Computed values

AgMg(SeO3)2 [C2/m] by HSE06 hybrid DFT -> calculated smallest direct gap 2.18 eV
WO(P2O7) [C2/m] by GW (G0W0 from r2SCAN) -> calculated smallest direct gap 4.79 eV, QP weight at the VBM 0.77, spectral weight of the quasiparticle peak at the CBM 0.80, calculated Eg (with SOC) 4.76 eV, calculated direct gap Eg,dir with spin-orbit coupling included 4.78 eV
Nb2Co2InBi [I-42d] by HSE06 hybrid DFT -> calculated smallest direct gap 1.06 eV, calculated Eg (with SOC) 0.96 eV, calculated direct gap Eg,dir with spin-orbit coupling included 0.96 eV
C12H12ClCuN4O4S4 [P-1] by HSE06 hybrid DFT -> calculated smallest direct gap 3.23 eV, calculated Eg (with SOC) 3.17 eV
KErO2 [R-3m] by HSE06 hybrid DFT (remark: 4f levels left out) -> calculated smallest direct gap 5.69 eV
LiAc2PtO6 [P21/c] by HSE06 hybrid DFT -> calculated smallest direct gap 0.80 eV
KEuBeF6 [P2_1/m] by HSE06 hybrid DFT -> calculated smallest direct gap 5.41 eV
SrZnV2O7 [P2_1/c] by r2SCAN meta-GGA -> calculated smallest direct gap 3.21 eV
Sr2NpO5 [C2/c] by HSE06 hybrid DFT -> calculated smallest direct gap 4.10 eV
CaB3O5(OH) [Pna2_1] by HSE06 hybrid DFT -> calculated smallest direct gap 7.60 eV, calculated Eg (with SOC) 7.55 eV
La2PaN4 [Pbam] by HSE06 hybrid DFT -> calculated smallest direct gap 0.69 eV
Cs2KInH6 [Fm-3m] by HSE06 hybrid DFT -> calculated smallest direct gap 3.36 eV, calculated Eg (with SOC) 3.00 eV
LiFeGe2O6 [C2/c] by HSE06 hybrid DFT -> calculated smallest direct gap 4.10 eV
CaCu3MnRu3O12 [R-3] by HSE06 hybrid DFT -> calculated smallest direct gap 0.44 eV
LaCeO2Br2 [P4mm] by r2SCAN+rVV10 -> calculated smallest direct gap 0.80 eV
RbBe2ScCl8 [R-3] by r2SCAN+rVV10 -> calculated smallest direct gap 3.32 eV
In4SnS4 [Pa-3] by r2SCAN+rVV10 -> calculated smallest direct gap 1.78 eV, calculated Eg (with SOC) 1.73 eV
Sr2MnHfSe5 [Cmc2_1] by HSE06 hybrid DFT -> calculated smallest direct gap 1.50 eV, calculated Eg (with SOC) 1.36 eV
Sr3Lu2O6 [I4/mmm] by HSE06 hybrid DFT -> calculated smallest direct gap 4.35 eV, calculated Eg (with SOC) 4.23 eV, calculated direct gap Eg,dir with spin-orbit coupling included 4.26 eV
CsHB2P2O9 [P2_1/c] by r2SCAN meta-GGA -> calculated smallest direct gap 6.76 eV
C2H8N4O4S2 [P-1] by HSE06 hybrid DFT -> calculated smallest direct gap 4.22 eV, calculated Eg (with SOC) 4.01 eV
Na2TmYTe4 [P2/m] by HSE06 hybrid DFT (remark: 4f levels left out) -> calculated smallest direct gap 1.83 eV, calculated Eg (with SOC) 1.53 eV, calculated direct gap Eg,dir with spin-orbit coupling included 1.53 eV
Li4RuTcO6 [C2] by r2SCAN meta-GGA -> calculated smallest direct gap 0.63 eV
KLuMnS3 [Cmcm] by HSE06 hybrid DFT -> calculated smallest direct gap 3.30 eV